Calculated properties

Q: What does r2SCAN give for In3Al3As4Bi2 in Cm?
A: The average distance from the Bi site to its 4 nearest neighbors is 2.751 Å.

Q: What does r2SCAN give for monoclinic Al₇P₂Bi₃Sb₂ in Cm?
A: The average distance from the Bi site to its 4 nearest neighbors is 2.714 Å.